Simulation summary

| Crystal | Case | Theory | Remark | Result |
|---|---|---|---|---|
| bare β-Si3N4 (10-10) surface | O atom (bonded to 2 O) of intact adsorbed O3, coverage 0.76 per nm² | r2SCAN+rVV10 | a bond of the surface opens | d_O-O 1.47 Å; height relative to the topmost heavy atom of the surface before adsorption 2.1 Å |
| hydroxylated (-111) facet of m-HfO2 bearing 2.3 terminal and 2.3 bridging OH groups plus 2.3 adsorbed H2O per nm² | surface O atom (bonded to O and 3 Hf; 2.4 Å below the adsorbate-free surface's top heavy atom; one of 2 alike) beside reacted F2 (split into 2 × F (on Hf)), coverage 0.76 per nm² | r2SCAN+rVV10 | other products may be lower | d_O-O 1.49 Å; minimum O–Hf bond length 2.21 Å; longest O–Hf bond length 2.61 Å |